compound  symmetry  system  theory  remark  result
B19 TiPt  -  -  r²SCAN  -  density 13.04 g cm⁻³; energy relative to competing phases 7 meV atom⁻¹; Fermi-level density of states 0.75 per eV per atom
Ni2AlGe3  C222_1, orthorhombic  (110) surface plane  the study of adsorption in the RPA (on RPBE's orbitals and structures)  -  RPA site energy difference for adsorbed H (atop minus most favorable other site) 0.21 eV
B16BiAs8P7  I-4, tetragonal  (100) surface plane  r²SCAN  -  WF 5.11 eV
PbGe4Te4Se  R3m  -  vdW-DF-cx  -  density 6.66 g cm⁻³; energy relative to competing phases 14 meV atom⁻¹
YZrMn4Ge4  P4/mmm  -  r²SCAN  -  cell volume per atom 17.3 A^3/atom
Bi2InSe4  R-3m, rhombohedral  (0001) surface plane  optB88-vdW  -  WF 5.26 eV
spinel Ag2MoO4  -  (100) surface plane  the study of adsorption in HSE06 (starting from r2SCAN's structures)  -  HSE06 adsorption energy of CO -0.43 eV
Sc2TiO5  Cmc21  (023) surface  r²SCAN  -  surface energy 1.05 J/m²
La3Zn2  I4/mmm, tetragonal  -  r²SCAN  the magnetic order is undecided  net spin moment 0.10 μB per atom
BiTeSe4  P2/m, monoclinic  (100) surface plane  r2SCAN+D3  -  WF 5.81 eV
Sr4IrO6  R-3c  (11-20) surface  the study of adsorption in HSE06+D4 (starting from r2SCAN's structures)  -  ΔE_H* (HSE06+D4) -1.10 eV
ordered BaHf0.125Ti0.875O3  I4mm, tetragonal  -  r²SCAN  -  density 6.31 g cm⁻³; energy relative to competing phases 6 meV atom⁻¹; cohesive energy 6.52 eV per atom
Ag2MoBr6  R-3  -  r2SCAN+rVV10  -  highest magnetic moment on any atom 1.78 Bohr magnetons; magnetization 0.10 T; energy advantage of parallel spin alignment over the best alternative arrangement 34 meV per magnetic atom
Ta5Ga2Sn  Fmmm, orthorhombic  (001) surface plane  RPA, on RPBE's structures  -  CO adsorption energy E_ads calculated within the random-phase approximation (RPA) -3.01 eV
ordered Mg0.5Zn0.5SnAs2  I-4, tetragonal  (102) surface plane  r2SCAN+rVV10  -  surface energy 0.81 J/m²
LiNbN2  Pnma  -  HSE06  -  calculated E_gap 1.96 eV
Y3ScO  Pm-3m, cubic  -  r²SCAN  -  net spin moment 0.00 μB per atom
Pt3Te8  R-3  -  r2SCAN+rVV10  with most of the surface rearranged  elongation of the Wulff polyhedron 1.17; flatness of the equilibrium crystal habit 1; Wulff area ratio A_{hkl}/A_total for the dominant form 37 %; weighted surface energy of the Wulff shape 0.50 J/m²; formation energy at a particle size of 5 nm -0.167 eV per atom; sphericity (Wulff construction) 0.95
Ta4CoBe  P4/mcc  (211) surface  the study of adsorption in HSE06 (starting from r2SCAN's structures)  -  O adsorption energy (HSE06) -2.816 eV
NbVW2  Immm, orthorhombic  -  r²SCAN  -  ΔEf -0.04 eV per atom
CoNiGa2  Fm-3m  pair: Co Ni  a learned potential  -  lowest energy to swap two atoms with a machine-learned force field (MLFF-optimized cells, not reoptimized by DFT) -0.18 eV; energy above the parent crystal of the most favorable other chemical ordering, from a machine-learning interatomic potential in cells optimized by it and not by DFT (smallest cells, or any if clearly below the parent) -20 meV atom⁻¹
LiSrMgGaS4  I-4, tetragonal  -  r²SCAN  -  density 3.05 g cm⁻³; energy relative to competing phases 42 meV atom⁻¹; cohesive energy 4.05 eV per atom
ordered BeGeAs0.5P1.5  C2, monoclinic  -  G0W0 from r2SCAN (with r2SCAN's spin-orbit coupling added)  -  smallest direct bandgap in single-shot GW (G₀W₀) with spin–orbit effects 1.97 eV; calculated G₀W₀+SOC gap difference Eg(direct) − Eg(fundamental) 0.32 eV
DyTcFe  Imma, orthorhombic  -  r²SCAN  4f levels left out  calculated E_gap 0.00 eV